First-principles data

r2SCAN ΔSCF on r2SCAN+rVV10 geometries gives a Ti atom (in Cl3Ti; bonded to 3 Cl, and to 2 O of the surface) of the adsorbed product of the step O-H* + TiCl4 → O-TiCl3* + HCl on amorphous InGaZnO<sub>4</sub> with 6.9 OH groups/nm² (coverage 0.86 per nm²) (remark: not checked against measurements; one small patch, and a learned potential made the glass; the surface is metastable, as it has a lower form; the product may have lower forms; less sure for a transition metal in a compound) a Ti 2p3/2 CLS in the initial-state approximation, relative to Ti bonded to 4 Cl in an isolated TiCl<sub>4</sub> molecule of -1.09 eV. r2SCAN ΔSCF on r2SCAN+rVV10 geometries gives a surface Ti atom (bonded to 5 O, and to Cl of the adsorbate; 1.4 Å below the adsorbate-free surface's top heavy atom; one of 2 alike) beside the adsorbed product of the step MoO2Cl2 → MoO2Cl* + Cl* on clean rutile TiO<sub>2</sub>(110) (coverage 0.87 per nm²) (remark: its lab check passed, but had no case like this; the product may have lower forms; less sure for a transition metal in a compound) an initial-state contribution to the Ti 2p3/2 core-level shift relative to the substrate peak of 0.09 eV.